First-principles data

crystal	symmetry	theory	result
Sc8CoAl2	Immm	r²SCAN	Vzz(Co) 5.58 ×10²¹ V/m²; Co quadrupolar asymmetry parameter ηQ 0.70; modulus of the cobalt nuclear quadrupole coupling e²Qq/h 56.7 MHz; highest NQR transition frequency for Co 11.5 MHz; Vzz(Al) -0.80 ×10²¹ V/m²; Al quadrupolar asymmetry parameter ηQ 0.38
Sr2(CN2)BrCl	Cm	r²SCAN	Vzz(Cl) 0.92 ×10²¹ V/m²; Cl quadrupolar asymmetry parameter ηQ 0.17; modulus of the chlorine nuclear quadrupole coupling e²Qq/h 1.82 MHz; highest NQR transition frequency for Cl 0.914 MHz
AgInTiS3	Cmcm	r²SCAN	Vzz(Ti) 3.24 ×10²¹ V/m²; Ti quadrupolar asymmetry parameter ηQ 0.35; modulus of the titanium nuclear quadrupole coupling e²Qq/h 19.4 MHz; highest NQR transition frequency for Ti 4.10 MHz
Zr2CoH5	P4/ncc	r²SCAN	Vzz(Zr) -1.28 ×10²¹ V/m²; Zr quadrupolar asymmetry parameter ηQ 0.59; modulus of the zirconium nuclear quadrupole coupling e²Qq/h 5.45 MHz; highest NQR transition frequency for Zr 1.54 MHz; Vzz(Co) 0.09 ×10²¹ V/m²; Co quadrupolar asymmetry parameter ηQ 0.00
Ni2RhZn	I4/mmm	r²SCAN	Vzz(Ni) -1.24 ×10²¹ V/m²; Ni quadrupolar asymmetry parameter ηQ 0.00; modulus of the nickel nuclear quadrupole coupling e²Qq/h 4.86 MHz; highest NQR transition frequency for Ni 2.43 MHz; Vzz(Rh) -2.23 ×10²¹ V/m²; Rh quadrupolar asymmetry parameter ηQ 0.00
CaGa5	Immm	r²SCAN	Vzz(Ca) -0.87 ×10²¹ V/m²; Ca quadrupolar asymmetry parameter ηQ 0.81; modulus of the calcium nuclear quadrupole coupling e²Qq/h 0.856 MHz; highest NQR transition frequency for Ca 0.170 MHz
Sr2MgRh3As4	P-4m2	r²SCAN	Vzz(Sr) -1.26 ×10²¹ V/m²; Sr quadrupolar asymmetry parameter ηQ 0.52; modulus of the strontium nuclear quadrupole coupling e²Qq/h 9.27 MHz; highest NQR transition frequency for Sr 1.51 MHz; Vzz(Mg) 0.26 ×10²¹ V/m²; Mg quadrupolar asymmetry parameter ηQ 0.00
C11H12N4O3S	P-1	r²SCAN+rVV10	Vzz(S) -25.6 ×10²¹ V/m²; S quadrupolar asymmetry parameter ηQ 0.58; modulus of the sulfur nuclear quadrupole coupling e²Qq/h 42.9 MHz; highest NQR transition frequency for S 22.6 MHz
LaRh2GeN	Cmcm	r²SCAN	Vzz(Ge) -4.42 ×10²¹ V/m²; Ge quadrupolar asymmetry parameter ηQ 0.46; modulus of the germanium nuclear quadrupole coupling e²Qq/h 20.9 MHz; highest NQR transition frequency for Ge 3.43 MHz; Vzz(N) 3.46 ×10²¹ V/m²; N quadrupolar asymmetry parameter ηQ 0.20
samarium gallium garnet (Sm3Ga5O12)	-	r²SCAN	Vzz(O) 6.51 ×10²¹ V/m²; O quadrupolar asymmetry parameter ηQ 0.61; modulus of the oxygen nuclear quadrupole coupling e²Qq/h 4.03 MHz; highest NQR transition frequency for O 1.14 MHz
Cs2SrP2O7	C2/c	r²SCAN	Vzz(Cs) -7.27 ×10²¹ V/m²; Cs quadrupolar asymmetry parameter ηQ 0.73; modulus of the cesium nuclear quadrupole coupling e²Qq/h 0.603 MHz; highest NQR transition frequency for Cs 0.122 MHz; Vzz(Sr) 4.40 ×10²¹ V/m²; Sr quadrupolar asymmetry parameter ηQ 0.36
Cr8Rh	I4/mmm	r²SCAN	Vzz(Rh) 1.10 ×10²¹ V/m²; Rh quadrupolar asymmetry parameter ηQ 0.00
C8H9BrO2	Pnma	r²SCAN+rVV10	Vzz(O) 17.4 ×10²¹ V/m²; O quadrupolar asymmetry parameter ηQ 0.67; modulus of the oxygen nuclear quadrupole coupling e²Qq/h 10.8 MHz; highest NQR transition frequency for O 3.00 MHz; Vzz(Br) 73.1 ×10²¹ V/m²; Br quadrupolar asymmetry parameter ηQ 0.05
Ac5O4(TeO3)2I3	C2/m	r²SCAN	Vzz(Te) -46.4 ×10²¹ V/m²; Te quadrupolar asymmetry parameter ηQ 0.15
NaPbLaCl6	P-31c	r²SCAN+rVV10	Vzz(La) 3.38 ×10²¹ V/m²; La quadrupolar asymmetry parameter ηQ 0.00; modulus of the lanthanum nuclear quadrupole coupling e²Qq/h 16.8 MHz; highest NQR transition frequency for La 3.61 MHz; Vzz(Cl) 5.71 ×10²¹ V/m²; Cl quadrupolar asymmetry parameter ηQ 0.61
Fe4RhPt	F-43m	r²SCAN	Vzz(Fe) -6.54 ×10²¹ V/m²; Fe quadrupolar asymmetry parameter ηQ 0.00; Vzz(Rh) 0.00 ×10²¹ V/m²; Vzz(Pt) 0.00 ×10²¹ V/m²